Computed values

reaction Rh(acac)3* + O* → Rh(CH3C(O)CHC(CH2)O)(acac)2* + OH* on Rh(111) precovered with 5.1 O per nm², 1.57 nm² cell, acac: acetylacetonate | rev-vdW-DF2 (remark: this method missed its lab check on clean surfaces' barriers; the clean surface's cell may differ in width) | coverage-induced shift of the transition-state energy from its clean-surface value, both relative to the gas phase 1.65 eV
an O vacancy in a stack of amorphous Ta2O5 between TiN(001) electrodes with 5.2 more O per nm², 10.5 Å from the electrode's outer plane at interface 1, in the amorphous Ta2O5, at a site bonded to 2 Ta, 8.6×10¹³ per cm² | HSE06 (remark: one site in one model) | charge state adopted at the electrode's Fermi energy 2 e | defect-to-electrode electron transfer (Bader charge analysis) 0.61 | shortest Ta···Ta distance across the vacancy site 3.67 angstrom